Crystal & Symmetry & Theory & Calculated direct gap E_g,dir [eV] \\
\hline
ZnIn2SnO6 (zinc indium tin oxide) & R3 & GGA-PBEsol & 1.210 \\
YAlCl6 (yttrium aluminum chloride) & C2 & HSE06+D3 & 6.051 \\